Crystal; Space group; Case; Functional; Remark; Result; measured
MnFe2Pt2Ni5; P4mm; -; DFT-r2SCAN; -; "density of states N(E) averaged over approximately EF ± 0.4 eV 0.881 states/eV per atom; spin polarization near the Fermi level -53.29 %; largest atomic spin magnetic moment 3.637 μB"; -
CrGeO4; I41md; -; DFT-r2SCAN; -; "density of states N(E) averaged over approximately EF ± 0.4 eV 0.159 states/eV per atom; spin polarization near the Fermi level 99.05 %; polycrystalline shear modulus in the Voigt-Reuss-Hill approximation 138.9 GPa; isotropic Young's modulus in the Voigt–Reuss–Hill (VRH) scheme 353.8 GPa; second-order elastic constant C11 528.5 GPa; second-order elastic constant C12 38.44 GPa"; -
hexagonal Mn3Ga; -; -; r2SCAN+rVV10; not the ground state; "density of states N(E) averaged over approximately EF ± 0.4 eV 0.758 states/eV per atom; spin polarization near the Fermi level -50.31 %; largest atomic spin magnetic moment 3.669 μB"; ordered moment = 2.4 μB (D0_19, for Mn)
Ta4Cr3; Cmmm; -; r2SCAN+SOC; -; density of states N(E) averaged over approximately EF ± 0.4 eV 0.777 states/eV per atom; -
IrAl3; P63/mmc; Co_Ir, 25% Co; DFT-HSE06; -; density of states N(E) averaged over approximately EF ± 0.4 eV 0.168 states/eV per atom; -
α-Ta2C; P-3m1; Bi substituting for Ta, 1 in 18; r2SCAN-L; -; density of states N(E) averaged over approximately EF ± 0.4 eV 0.299 states/eV per atom; -
ordered Ti5Ge1.5Si1.5; Amm2; Ga_Si (site 2 of 2), 1 in 6; DFT-HSE06; -; density of states N(E) averaged over approximately EF ± 0.4 eV 0.421 states/eV per atom; -
Ba2Ir3O8; C2/m; v_O[0] (site 2 of 3), 26-atom cell; DFT-PBEsol; doubtful: the average over energy may be far from the value at the Fermi level itself, and can even change the other way; density of states N(E) averaged over approximately EF ± 0.4 eV 0.474 states/eV per atom; -
MgYAg6; C2/m; Pb substituting for Ag (next to 8 Ag, 3 Mg and 1 Y), 4.17% Pb; DFT-HSE06; -; density of states N(E) averaged over approximately EF ± 0.4 eV 0.313 states/eV per atom; -
La4IrSe2S; P2/m; neutral S-on-Se antisite (site 2 of 2), 32-atom cell; BLYP; -; density of states N(E) averaged over approximately EF ± 0.4 eV 0.711 states/eV per atom; -
ZrCo4Pd; F-43m; -; DFT-PBEsol; -; "density of states N(E) averaged over approximately EF ± 0.4 eV 1.282 states/eV per atom; spin polarization near the Fermi level -66.77 %; largest atomic spin magnetic moment 1.471 μB"; -
TaTcIrAl; F-43m; Nb substituting for Ta, 12.5% Nb; DFT-r2SCAN; -; density of states N(E) averaged over approximately EF ± 0.4 eV 0.049 states/eV per atom; -
TaW2SnS8; Imm2; Li_i[0], 24-atom cell; r2SCAN+rVV10+SOC; doubtful: the cells may differ in a second way, such as a distortion that only some of them made, so their differences needn't come from the stated change; density of states N(E) averaged over approximately EF ± 0.4 eV 0.221 states/eV per atom; -
YTi2Co2; I4/mmm; Ni_Co, 1 in 10; DFT (LDA); -; density of states N(E) averaged over approximately EF ± 0.4 eV 0.854 states/eV per atom; -
HfCoGe; P4/nmm; v_Co[0], 24-atom cell; DFT-PBEsol; -; density of states N(E) averaged over approximately EF ± 0.4 eV 0.695 states/eV per atom; -
θ-MnN; I4/mmm; In substituting for Mn, 1 in 16; DFT-PBEsol; -; "density of states N(E) averaged over approximately EF ± 0.4 eV 0.506 states/eV per atom; spin polarization near the Fermi level -0.23 %; total spin moment per cell 4.055 μB; largest atomic spin magnetic moment 2.867 μB"; -
tetragonal Pt2Si; -; Bi_Pt, 1 in 32; DFT-r2SCAN; -; density of states N(E) averaged over approximately EF ± 0.4 eV 0.304 states/eV per atom; -
La5Sb3Br; P63/mcm; v_La[0] (8-fold site), 36-atom cell; DFT-PBEsol; -; density of states N(E) averaged over approximately EF ± 0.4 eV 0.755 states/eV per atom; -
FeAl3Si2; Pbcn; Zn substituting for Fe, 12.5% Zn; DFT-r2SCAN; -; density of states N(E) averaged over approximately EF ± 0.4 eV 0.243 states/eV per atom; -
FeAg4Pd2Cu2; Cm; -; OFR2; -; "density of states N(E) averaged over approximately EF ± 0.4 eV 0.477 states/eV per atom; spin polarization near the Fermi level -41.76 %; largest atomic spin magnetic moment 3.052 μB"; -
W2TiMoS8; Pmm2; -; r2SCAN+D3(BJ); -; density of states N(E) averaged over approximately EF ± 0.4 eV 0.248 states/eV per atom; -
AlB2N2P; P3m1; C substituting for P (3-fold site), 25% C; DFT (LDA); -; density of states N(E) averaged over approximately EF ± 0.4 eV 0.082 states/eV per atom; -
Rh3Zn; I4/mmm; v_Zn[0], 32-atom cell; DFT-HSE06; -; density of states N(E) averaged over approximately EF ± 0.4 eV 0.619 states/eV per atom; -
Ba2CaMg3; P4/mmm; Sr substituting for Ca, 1 in 4; DFT-r2SCAN; -; density of states N(E) averaged over approximately EF ± 0.4 eV 0.906 states/eV per atom; -
Nb2VCr21; C2/m; -; DFT-r2SCAN; -; "density of states N(E) averaged over approximately EF ± 0.4 eV 0.592 states/eV per atom; mixing energy relative to VCr7 and NbCr7 in the P4/mmm structure 3.055 meV per atom"; -
β-Ti3Au; Pm-3n; -; SCAN+rVV10; -; density of states N(E) averaged over approximately EF ± 0.4 eV 0.947 states/eV per atom; -
Nb5B2As; Fmmm; v_Nb[0] (14-fold site), 32-atom cell; HSE03; -; density of states N(E) averaged over approximately EF ± 0.4 eV 0.349 states/eV per atom; -
Ba3Ru2ZnO9; P-3m1; Rh_Ru, 1 in 4; DFT-PBEsol; -; density of states N(E) averaged over approximately EF ± 0.4 eV 0.610 states/eV per atom; -
ScZr3Sn2; P-4m2; -; DFT-HSE06; -; density of states N(E) averaged over approximately EF ± 0.4 eV 0.649 states/eV per atom; -
MoTa2AlC3; Cm; -; DFT (LDA); -; density of states N(E) averaged over approximately EF ± 0.4 eV 0.379 states/eV per atom; -
Sc6FeRu8Sn3; P-31m; far pair; HISS; -; "density of states N(E) averaged over approximately EF ± 0.4 eV 0.353 states/eV per atom; spin polarization near the Fermi level -4.71 %; total spin moment per cell 5.337 μB; largest atomic spin magnetic moment 3.313 μB"; -
MAX-phase Zr2InN; -; Na_Zr, 1 in 16; HISS; -; density of states N(E) averaged over approximately EF ± 0.4 eV 0.284 states/eV per atom; -